## ordered Sr₀.₅Ca₀.₅O (I4₁/amd, tetragonal)
vdW-DF-C09 results
formation energy: -3.31 eV/atom